Compound & Symmetry & experimental value & Method & Result \\
\hline
SrLaNbO4 & I4mm & - & r2SCAN+rVV10 & density 6.24 g/cm³; energy above competing phases 172 meV/atom; cohesive energy 6.55 eV/atom; states at Fermi level 0.22 per eV per atom \\
Ac$_2$Pd$_5$Ag & I4/mmm & - & DFT-r2SCAN & density 11.25 g/cm³; energy above competing phases 69 meV/atom; cohesive energy 4.45 eV/atom; states at Fermi level 0.13 per eV per atom \\
columbite-type magnesium metavanadate & Pbcn & - & r2SCAN+rVV10 & density 4.11 g/cm³; energy above competing phases -13 meV/atom; cohesive energy 5.90 eV/atom \\
LiPdH & P4mm & - & DFT-r2SCAN & density 6.46 g/cm³; states at Fermi level 0.22 per eV per atom \\
CdGeCl$_4$ & P3m1 & - & r2SCAN+D4 & density 3.55 g/cm³ \\
Nb$_2$NCl$_2$ & R-3m & - & rev-vdW-DF2 & density 5.28 g/cm³; energy above competing phases 125 meV/atom; states at Fermi level 0.70 per eV per atom \\
Cs2LiTlF6 & Fm-3m & - & DFT-r2SCAN & density 5.83 g/cm³; energy above competing phases 19 meV/atom; cohesive energy 3.71 eV/atom \\
Bi$_8$Te$_3$ & R-3m & - & rev-vdW-DF2 & density 8.79 g/cm³; energy above competing phases 15 meV/atom; states at Fermi level 0.05 per eV per atom \\
HgAlS$_2$ & Amm2 & - & r2SCAN+rVV10 & density 5.08 g/cm³; energy above competing phases 41 meV/atom; cohesive energy 3.48 eV/atom \\
PbB$_2$O$_2$F$_4$ & P1 & - & DFT-r2SCAN & density 5.08 g/cm³; energy above competing phases 45 meV/atom; cohesive energy 5.42 eV/atom \\
RaPb$_2$F$_6$ & I4/mmm & - & r2SCAN+rVV10 & density 7.57 g/cm³; energy above competing phases 25 meV/atom; cohesive energy 4.54 eV/atom \\
AlTaO4 & C2/m & AlTaO4 (alumotantite, Pbcn): density 7.47 g/cm³ & DFT-r2SCAN & density 6.41 g/cm³; energy above competing phases 7 meV/atom; cohesive energy 7.02 eV/atom \\
TaOI$_2$ & C2/m & - & r2SCAN+rVV10 & density 6.97 g/cm³; energy above competing phases -15 meV/atom; cohesive energy 5.00 eV/atom \\
Y$_3$Ir & Pnma & - & DFT-r2SCAN & density 7.02 g/cm³; energy above competing phases 2 meV/atom; cohesive energy 5.47 eV/atom; states at Fermi level 0.97 per eV per atom \\
Ca$_3$SnS$_4$ & Pm-3m & - & r2SCAN+rVV10 & density 3.29 g/cm³; energy above competing phases 26 meV/atom; cohesive energy 4.77 eV/atom \\
Sr$_3$GeS$_4$ & Cm & - & r2SCAN+rVV10 & density 3.66 g/cm³; energy above competing phases 56 meV/atom; cohesive energy 4.69 eV/atom \\